First-principles data

crystal	space group	system	theory	remark	result
LiNbO3-type MgTiO3	R3c	Mn substituting for Ti, 25% Mn	r2SCAN+rVV10	-	total spin moment ms of the cell 3 μB; maximum local spin moment 2.568 μB
chalcopyrite InAgS₂	I-42d, No. 122	Ti dopant on an Ag site (Ti_{Ag}), substitution level 1/8	r2SCAN+rVV10	doubtful: the moment doesn't fit the electron count, so bands are partly filled on this k-mesh	total spin moment ms of the cell 1.888 μB; maximum local spin moment 1.411 μB
zircon-type VYO₄	-	Br dopant on an O site (Br_{O}), substitution level 1/24	SCAN+rVV10	-	total spin moment ms of the cell 1.001 μB; maximum local spin moment 0.889 μB
wolframite-type NbInO₄	-	Lu dopant on a Nb site (Lu_{Nb}), Lu doping level: 25%	optB86b-vdW	-	total spin moment ms of the cell 2 μB; maximum local spin moment 0.453 μB
SnVS₂Se₂	Pm, No. 6	Bi dopant on a Sn site (Bi_{Sn}) (next to 1 S and 5 Se), Bi doping level: 25%	HSE06+D3(BJ)	-	total spin moment ms of the cell 3.366 μB; maximum local spin moment 1.292 μB
Ag₂Ba₂SeTeF₂	P4mm, No. 99	neutral Ag on the Se site (Ag_{Se}), supercell size: 32 atoms	PBEsol	doubtful	total spin moment ms of the cell 1 μB
YAlO3	Pnma	Ba substituting for Y, 1 in 8	optB86b-vdW	-	total spin moment ms of the cell 0.973 μB; maximum local spin moment 0.145 μB
zinc-blende GaP	F-43m, No. 216	Ag dopant on a Ga site (Ag_{Ga}), substitution level 1/27	r²SCAN	doubtful: the moment doesn't fit the electron count, so bands are partly filled on this k-mesh	total spin moment ms of the cell 1.25 μB; maximum local spin moment 0.140 μB
β-Si₃N₄	-	Nb dopant on a Si site (Nb_{Si}), substitution level 1/18	WC	-	total spin moment ms of the cell 1 μB; maximum local spin moment 0.662 μB
Al₃P₂As	P3m1, No. 156	Ge dopant on an As site (Ge_{As}), substitution level 1/4	HSE06	doubtful: a missing or small moment may come from starting with too little spin, or none	total spin moment ms of the cell 0.000 μB; maximum local spin moment 0.000 μB
Ga₃In₃P₂As₄	P3m1, No. 156	neutral Ga vacancy (V_{Ga}) (site 2 of 3), supercell size: 48 atoms	r²SCAN	doubtful	total spin moment ms of the cell 0.107 μB; maximum local spin moment 0.013 μB
LaBrI₂	P2₁/m, No. 11	neutral La vacancy (V_{La}), supercell size: 32 atoms	PBEsol	doubtful: the moment doesn't fit the electron count, so bands are partly filled on this k-mesh	total spin moment ms of the cell 0.725 μB; maximum local spin moment 0.225 μB
shcherbinaite (V₂O₅)	-	Ru dopant on a vanadium site (Ru_{V}), substitution level 1/8	r2SCAN+D3(BJ)	-	total spin moment ms of the cell 1 μB; maximum local spin moment 0.408 μB
V₂BaF₆	P-31m, No. 162	neutral vanadium vacancy (Vac_{V}), supercell size: 27 atoms	PBEsol	not the ground state	total spin moment ms of the cell 13 μB; maximum local spin moment 2.204 μB
CuGaBr4	I-4	Te substituting for Br, 1 in 20	PBEsol	-	total spin moment ms of the cell 1 μB
zinc-blende GaAs	F-43m, No. 216	Sb dopant on a Ga site (Sb_{Ga}), Sb doping level: 12.5%	PBEsol	doubtful	total spin moment ms of the cell 0.216 μB; maximum local spin moment 0.040 μB
monoclinic CdCs₂I₄	P2₁/m, No. 11	neutral I vacancy (V_{I}) (3-fold site), supercell size: 28 atoms	PBEsol	-	total spin moment ms of the cell 1 μB; maximum local spin moment 0.283 μB
Ga₃In₄N₇	I-4m2, No. 119	C dopant on a N site (C_{N}) (site 1 of 4), C doping level: 7.14%	r²SCAN	doubtful	total spin moment ms of the cell 0.247 μB; maximum local spin moment 0.121 μB
VMoSe₄	P-3m1, No. 164	In dopant on a vanadium site (In_{V}), substitution level 1/6	HSE06+D3(BJ)	-	total spin moment ms of the cell 5.833 μB; maximum local spin moment 1.350 μB
Bi₃Ba₄KO	I4/mcm, No. 140	neutral Ba vacancy (V_{Ba}) (site 2 of 2), supercell size: 36 atoms	PBEsol	doubtful: it relaxed to a cell whose proportions differ from the given one's by over 8%	total spin moment ms of the cell 1.468 μB; maximum local spin moment 0.130 μB
AlRb₆Sb₃	P2₁/m, No. 11	Si dopant on an Al site (Si_{Al}), substitution level 1/4	HISS	doubtful	total spin moment ms of the cell 1 μB
ZnCaO₂	P3₁21, No. 152	Ag dopant on a Zn site (Ag_{Zn}), substitution level 1/9	r²SCAN	-	total spin moment ms of the cell 1 μB; maximum local spin moment 0.275 μB
sapphire (Al₂O₃)	-	Mn dopant on an Al site (Mn_{Al}), substitution level 1/16	mBJ	-	total spin moment ms of the cell 4 μB; maximum local spin moment 3.550 μB
Y2V2O7	Fd-3m	Fe substituting for V, 1 in 8	HISS	-	total spin moment ms of the cell 11 μB; maximum local spin moment 4.044 μB